Computed values

A Zn atom (bonded to 4 O; 3.36 Å from the defect) at interstitial H (charge -1; as a hydroxyl; nearest metals Zn at 2.5 Å, In at 2.7 Å, Ga at 2.9 Å, In at 3.0 Å and In at 3.0 Å) in a-InGaZnO₄ obtained at a quenching rate of 270 K ps⁻¹ was studied in r²SCAN (remark: such values missed their lab check; a learned potential made the glass; it may ionize in a larger cell; metals trap two of the electrons, and in HSE06 such forms are almost never as stable as charge +1), where its ⁶⁷Zn quadrupolar coupling constant C_Q equals 17.7 MHz and its electric field gradient asymmetry parameter equals 0.33.